Calculated properties

At the DFT (LDA) level, Ti2Cr in Cmcm, No. 63 (ε_[010] = -1.2%, uniaxial) shows a density of states within about 0.2 eV of the Fermi level of 1.389 states/eV per atom.

According to DFT-r2SCAN, CuIn4Sb4S in R3m, No. 160 has a density of states within about 0.2 eV of the Fermi level of 0.502 states/eV per atom.